{"compound": "glassy SnO2–In2O3–ZrO2 (53.2 mol% SnO2, 15.6 mol% In2O3, 31.2 mol% ZrO2)", "method": "r²SCAN with HSE06's shift", "remark": "a learned potential made the glass", "refractive index at 633 nm": 2.095}
{"compound": "glassy In2O3–MgO–SiO2 (38.9 mol% In2O3, 36.1 mol% MgO, 25 mol% SiO2)", "method": "r²SCAN with HSE06's shift", "remark": "a learned potential made the glass", "refractive index at 633 nm": 1.890}
{"compound": "glassy In2O3–SnO2–ZnO–SiO2 (35.1 mol% In2O3, 40.5 mol% SnO2, 14.9 mol% ZnO, 9.5 mol% SiO2)", "method": "r²SCAN with HSE06's shift", "remark": "a learned potential made the glass", "refractive index at 633 nm": 2.058}
{"compound": "glassy C13H27Si60 (density 1.908 g/cm³)", "method": "r²SCAN with HSE06's shift", "remark": "a learned potential made the glass; this method failed a lab check: refractive index", "refractive index at 633 nm": 3.498}
{"compound": "glassy In2O3–SnO2–GeO2–ZnO (26.6 mol% In2O3, 30.4 mol% SnO2, 27.8 mol% GeO2, 15.2 mol% ZnO)", "method": "r²SCAN with HSE06's shift", "remark": "a learned potential made the glass", "refractive index at 633 nm": 2.022}
{"compound": "amorphous Sn64Zr25Ga11 oxide", "method": "r²SCAN with HSE06's shift", "remark": "a learned potential made the glass", "refractive index at 633 nm": 2.071}
{"compound": "glassy In2O3-SnO2-ZnO (molar ratio 20.5:41:38.6)", "method": "r²SCAN with HSE06's shift", "remark": "a learned potential made the glass", "refractive index at 633 nm": 2.111}
{"compound": "glassy B43H27N30 (density 2.656 g/cm³)", "method": "r²SCAN with HSE06's shift", "remark": "a learned potential made the glass; this method failed a lab check: refractive index", "refractive index at 633 nm": 2.451}
{"compound": "glassy Ga2O3–GeO2–ZnO (27.4 mol% Ga2O3, 38.2 mol% GeO2, 34.4 mol% ZnO)", "method": "r²SCAN with HSE06's shift", "remark": "a learned potential made the glass", "refractive index at 633 nm": 1.871}
{"compound": "glassy In2O3–HfO2 (69.5 mol% In2O3, 30.5 mol% HfO2)", "method": "r²SCAN with HSE06's shift", "remark": "a learned potential made the glass", "refractive index at 633 nm": 2.090}
{"compound": "glassy In2O3–GeO2 (53.8 mol% In2O3, 46.2 mol% GeO2)", "method": "r²SCAN with HSE06's shift", "remark": "a learned potential made the glass", "refractive index at 633 nm": 2.024}
{"compound": "amorphous Zn64Ga36 oxide", "method": "r²SCAN with HSE06's shift", "remark": "a learned potential made the glass", "refractive index at 633 nm": 1.978}
{"compound": "glassy ZnO–In2O3–Ga2O3–SnO2 (65.4 mol% ZnO, 13.6 mol% In2O3, 9.9 mol% Ga2O3, 11.1 mol% SnO2)", "method": "r²SCAN with HSE06's shift", "remark": "a learned potential made the glass", "refractive index at 633 nm": 2.061}
{"compound": "amorphous In51Ga19Al15Sn15 oxide", "method": "r²SCAN with HSE06's shift", "remark": "a learned potential made the glass", "refractive index at 633 nm": 1.992}
{"compound": "glassy SnO2–ZnO–GeO2–In2O3 (55.4 mol% SnO2, 25.6 mol% ZnO, 16.4 mol% GeO2, 2.6 mol% In2O3)", "method": "r²SCAN with HSE06's shift", "remark": "a learned potential made the glass", "refractive index at 633 nm": 2.024}
{"compound": "glassy ZnO–In2O3–Ga2O3–SnO2 (79.1 mol% ZnO, 7.3 mol% In2O3, 5.6 mol% Ga2O3, 7.9 mol% SnO2)", "method": "r²SCAN with HSE06's shift", "remark": "a learned potential made the glass", "refractive index at 633 nm": 2.050}